Simulation summary

| Formula | Space group | System | Functional | Lowest zone-center optical phonon frequency (negative if imaginary) [1/cm] |
|---|---|---|---|---|
| rhombohedral Pb2Zn4S5Se | R3m | keeping the Hg2Zn4S5Se lattice | PET-MAD-S 1.6 (machine-learned potential) | -46.79 |